Computed values

hybrid DFT (HSE06) predicts that Sn3TiS4Se4 [P3m1] has a theoretical widest band gap in the vicinity of the Fermi level of 0.977 eV and a theoretical energy gap between occupied and unoccupied states of 0.977 eV. r2SCAN+D3(BJ) gives a free-standing 2D crystal of Nb2S5 (niobium sulfide) [Pmmn] (1 monolayer) a cleavage energy of 0.3 J/m^2. DFT-PBEsol gives the (1 1 0) surface of SrMgSe2 (strontium magnesium selenide) [P4/mmm] (11.8 Å thick film) an E_surf of 0.2 J/m^2. DFT-PBE gives In substituting for Al in 3C-AlN (1 of 27 replaced) a lattice parameter a of 4.429 Å, an avg. dopant–NN distance (4 neighbors) of 2.106 Å and a ΔV_atom/V_atom of 1.579 %.